Simulation summary

1. HfO2-on-SiO2 dielectric stack on the (001) surface of silicon, O atom (bonded to 2 Si at 1.62 to 1.64 Å with an angle of 149°; 2.0 Å from the defect's centre; at the Si/SiO2 interface at the channel's lower face) at a Si dangling bond (backed by two Si and one O) with added F (charge 0; 0.1 Å into the amorphous SiO2 from the Si/SiO2 interface at the channel's lower face) in a stack: r²SCAN ΔSCF on HSE06 geometries (remark: atoms' shifts narrowly missed their lab check; one small model of the interface) defect-induced shift in the O 1s binding energy of the same atom 0.16 eV
2. alpha-quartz silica (P3221, No. 154), P dopant on a Si site paired with a P dopant on a Si site, total magnetization (μB): 0 for q = +2, 1 for q = +1: DFT-r2SCAN (remark: one charge is never the lowest (negative U); the pair isn't bound at some charges; one vibration describes it poorly; the carrier changes its orbital on the way; from an extrapolated curve; such barriers missed their lab check, and real ones can be far lower) E_b,n (classical, CC diagram, q = +2 before capture) 0.08 eV, electron capture barrier from Marcus theory (initial charge state +2) 0.05 eV, Marcus barrier for hole capture in charge state +1 0.00 eV
3. GaN (P63mc), recoiling N atom, wurtzite structure, bonded to 4 Ga, 192-atom cell at 0 K, kicked along [-0.79 -0.21 1 -0.34], 40° from pointing at a bonded neighbour, on a line that passes 1.2 Å from the Ga atom 1.5 Å ahead, one trajectory after a recoil of 42.8 eV: r²SCAN molecular dynamics time of maximum potential energy 104.8 fs, displacement of the primary knock-on atom from its lattice site at maximum potential energy 3.35 Å, d_min(Ga–Ga) reached in the cell 2.17 Å, closest approach between any gallium atom and any nitrogen atom in the cell 1.18 Å, d_min(N–N) reached in the cell 1.08 Å
4. zincblende silicon carbide, diffusion of Si-site Sb via Si vacancies, path: the lowest for long-range travel, charge +1: DFT-r2SCAN (remark: not checked against measurements) lowest principal value of the elastic dipole difference, saddle point minus orientation-averaged ground state (positive = expansive) 5.2 eV, middle principal value of the elastic dipole difference between the transition state and the orientational average of the ground state, positive for expansion 11.7 eV, ΔP_max, largest principal elastic dipole of the transition state after subtracting the orientation-averaged ground-state dipole (positive for dilatation of the crystal) 31.5 eV
5. a 4-layer stack of GaSe in AbbA CaaC AbbA BccB stacking, sites lettered from the bottom, anions in capitals: DFT (LDA) (remark: not checked against measurements) energy of the valence band top measured from the vacuum level above -5.356 eV, CBM energy referenced to the top-surface vacuum level -4.163 eV
6. germanium (Ge), single vacancy paired with F in an interstitial position, at the measured lattice, charge -1, spin 1, about Cs symmetry, nucleus: Ge with 4 Ge at 2.45 to 2.47 Å, 4.17 Å from the atom with the most spin, mean of 2 alike: DFT-HSE06 (remark: the ground state is unsure; probably depends on the cell's size) site spin magnetisation (Voronoi-cell integration) 0.035 electrons, s-projected spin magnetization within the atom's PAW sphere 0.005 electrons, N_p↑ − N_p↓ in the atom's PAW sphere 0.016 electrons, d-orbital spin population in the atom's PAW sphere 0.001 electrons
7. amorphous Ga-Zn oxide (Ga:Zn = 1:2), O atom (bonded to 1 Ga and 2 Zn; 2.83 Å from the defect) at interstitial H (charge +1; as a hydroxyl; nearest metals Zn at 2.3 Å, Zn at 2.4 Å, Ga at 2.5 Å, Zn at 2.5 Å and Zn at 2.5 Å): DFT-r2SCAN (remark: such values missed their lab check; a learned potential made the glass) ¹⁷O quadrupolar coupling constant C_Q 5.33 MHz, electric field gradient asymmetry parameter 0.30
8. amorphous In-Zn oxide (In:Zn = 1:3), O atom (bonded to 2 In and 2 Zn; 3.73 Å from the defect) at interstitial H (charge -1; as H on metal; nearest metals Zn at 1.6 Å, Zn at 2.4 Å, Zn at 2.4 Å, Zn at 2.7 Å and Zn at 3.2 Å): DFT-r2SCAN (remark: such values missed their lab check; a learned potential made the glass; usually not the lowest form at this charge; includes a lasting rearrangement of the glass) ¹⁷O quadrupolar coupling constant C_Q -2.41 MHz, electric field gradient asymmetry parameter 0.26
9. indium gallium zinc oxide (ZnInGaO4) (R3m, No. 160), Co dopant on an In site, chemically ordered cell with 1 × 10²⁰ neutral defects per cm³, at 300 K within the relaxation time approximation: PBEsol (partly with r²SCAN force constants) + T-matrix and Boltzmann transport (remark: the same calculation in r2SCAN missed its lab check; the real, disordered material conducts heat much less well) MFP at the 50% point of the phonon thermal conductivity accumulation function 190 nm
10. P substituting for C, plus added H, near the SiO2/4H-SiC(11-20) interface, 2.1 Å deep in the 4H-SiC, measured from interface 1: DFT-r2SCAN (remark: one site in one model; shallow levels aren't counted; includes a wider rearrangement of the stack) equilibrium charge state for E_F = E_VBM of 4H-SiC 2 e, q(E_F = E_C), 4H-SiC 0.00 e
11. Zr_Zn-doped Zn2SnO4 (P4122) at 3.12% Zn-site occupancy, 7.7×10²⁰ cm⁻³, uncharged dopants in a regular array, each next to 6 oxygen atoms, r2SCAN lattice as before doping, point symmetry 2 at the dopant, SOC ignored: LAK on r²SCAN geometries (remark: not checked against measurements; another form is close in energy, and other methods may prefer it) v_doped/v_undoped (band velocity at the Fermi surface, supercell folding corrected) 0.98, band-unfolding weight on the Fermi surface 98 %, site-projected band weight on Zr (Fermi surface) 0.7 %, site-projected band weight at the Fermi surface (replaced atom, before doping) 0.6 %
12. cyclo[CCHCHCH(O)CHCH] adsorbed on Ir(100): r²SCAN+rVV10//rev-vdW-DF2 (remark: the same calculation in rev-vdW-DF2 missed its lab check) reaction energy to form it from the gases H2O, CH4 and H2 5.78 eV